r2SCAN run on Ba4Au2AsP (space group P2/m) finished: formation energy per atom = -1.08 eV per atom
LDA+SOC run on tetragonal Al2 Co5 Ti3 (space group P4/mmm, tetragonal) finished: magnetization M = 0.10 μ_B/atom
evGW0@r²SCAN run on rhombohedral Al6 As3 Ga1 Sb4 (space group R3m, rhombohedral) finished: calculated energy gap = 1.32 eV
PBEsol run on Cs2NaYbCl6 (space group Fm-3m), +1.2% biaxial strain in the (001) plane finished: CBM effective mass = 0.77 mₑ
evGW0@r²SCAN run on rhombohedral F6 Ge1 K2 Mn1 (space group R-3, rhombohedral), -1% equibiaxial strain in (0001) finished: calculated energy gap = 5.60 eV
r2SCAN run on tetragonal Ag1 Nb1 Si2 (space group P4/nmm, tetragonal) finished: formation energy per atom = -0.22 eV per atom
LDA run on tetragonal Al2 Co2 Fe1 Ru1 Ti2 (space group P-4m2, tetragonal) finished: near-Fermi-level density of states (DOS, window half-width ≈ 0.2 eV) = 0.141 states/eV per atom
SevenNet-0 (machine-learned potential) run on rhombohedral Ca1 O8 Se2 Tl2 (space group R-3m, rhombohedral) (remark: doubtful: the cell is unstable against strain in DFT) finished: B_0 = 14 GPa
PET-MAD-S 1.6 (machine-learned potential) run on tetragonal Re4 Ta1 W2 (space group I4mm, tetragonal) finished: G_VRH = 88.65 GPa, Young's modulus (Voigt–Reuss–Hill average) = 236.9 GPa, single-crystal elastic constant C11 = 331.8 GPa, single-crystal elastic constant C12 = 199.5 GPa, single-crystal elastic constant C13 = 201.3 GPa, single-crystal elastic constant C33 = 305.5 GPa
rSCAN run on PbZnTe2 (space group R3m), +1% biaxial strain in the (0001) plane finished: CBM effective mass = 0.18 mₑ
PBEsol run on tetragonal Co1 Ga2 Mg1 Sr1 (space group P4/mmm, tetragonal) finished: near-Fermi-level density of states (DOS, window half-width ≈ 0.2 eV) = 0.745 states/eV per atom
r2SCAN run on trigonal Ag1 F6 Ru1 (space group P-31c, trigonal) finished: magnetization M = 0.38 μ_B/atom
LDA run on hexagonal Co1 Ni1 Pd2 (space group P-6m2, hexagonal) (remark: doubtful: it includes the strain energy of another functional's geometry) finished: formation energy per atom = 0.13 eV per atom
r2SCAN run on monoclinic Ag2 Cd1 S1 Sn1 Te3 (space group Cc, monoclinic) finished: formation energy per atom = -0.30 eV per atom
r²SCAN+SOC run on orthorhombic Nb11 W1 (space group Immm, orthorhombic), external pressure of 10 GPa finished: near-Fermi-level density of states (DOS, window half-width ≈ 0.4 eV) = 1.219 states/eV per atom
HSE06 run on orthorhombic O1 Si1 V3 (space group Cmcm, orthorhombic) finished: formation energy per atom = -1.08 eV per atom